First-principles data

## YFeTl5 (space group I4/mmm)
r²SCAN results
aggregate shear-wave velocity VS: 1.339 km s⁻¹
Debye temperature (elastic): 152.9 K

## Hf1 Pb2 S4 (space group No. 55)
GGA-PBEsol results
aggregate shear-wave velocity VS: 1.632 km s⁻¹
Debye temperature (elastic): 189.1 K

## Cr4MgGa (space group P4/nmm)
GGA-PBEsol results
remark: not the ground state; doubtful
aggregate shear-wave velocity VS: 3.678 km s⁻¹
Debye temperature (elastic): 515.5 K

## Ag1 Cu2 P1 Te4 (space group No. 39)
PET-OMat-S (machine-learned potential) results
aggregate shear-wave velocity VS: 1.542 km s⁻¹
Debye temperature (elastic): 171.2 K